{"formula": "Fe2Pd8Al", "sg": "C2/m", "xc": "MACE-MPA-0 (machine-learned potential)", "lowest optical phonon at the zone centre (negative if imaginary) [cm⁻¹]": 67.58}
{"formula": "Cs₂TeCl₄Br₂", "sg": "I4/mmm", "xc": "GGA-PBEsol", "lowest optical phonon at the zone centre (negative if imaginary) [cm⁻¹]": 28.94}
{"formula": "KLiBr2", "sg": "Cmcm", "xc": "PET-MAD-S 1.6 (machine-learned potential)", "lowest optical phonon at the zone centre (negative if imaginary) [cm⁻¹]": -28.79}
{"formula": "SrCa4O5", "sg": "C2/m", "xc": "GGA-PBEsol", "lowest optical phonon at the zone centre (negative if imaginary) [cm⁻¹]": 130.3}
{"formula": "KNaPdS₂", "sg": "Cmc2₁", "xc": "GGA-PBEsol", "lowest optical phonon at the zone centre (negative if imaginary) [cm⁻¹]": 50.62}
{"formula": "Fe₅Si", "sg": "P3̄m1", "xc": "MACE-MPA-0 (machine-learned potential)", "lowest optical phonon at the zone centre (negative if imaginary) [cm⁻¹]": 173.3}
{"formula": "In2Ga2AlAs5", "sg": "I-4m2", "xc": "PET-OMAD-S (machine-learned potential)", "lowest optical phonon at the zone centre (negative if imaginary) [cm⁻¹]": 43.78}
{"formula": "CaPd₄Ga₂Al", "sg": "R3̄m", "xc": "PET-MAD-S 1.6 (machine-learned potential)", "lowest optical phonon at the zone centre (negative if imaginary) [cm⁻¹]": 67.05}
{"formula": "Pb₂SnS₂Te", "sg": "P3̄m1", "xc": "GGA-PBEsol", "lowest optical phonon at the zone centre (negative if imaginary) [cm⁻¹]": 27.13}
{"formula": "Cr₃Fe", "sg": "R3̄m", "xc": "MEAM (force field)", "lowest optical phonon at the zone centre (negative if imaginary) [cm⁻¹]": 104.4}
{"formula": "CrIr₅", "sg": "Amm2", "xc": "GGA-PBEsol", "lowest optical phonon at the zone centre (negative if imaginary) [cm⁻¹]": 78.13}
{"formula": "Pt₅Ni₄Cu", "sg": "P4/mmm", "xc": "EAM (force field)", "lowest optical phonon at the zone centre (negative if imaginary) [cm⁻¹]": 40.93}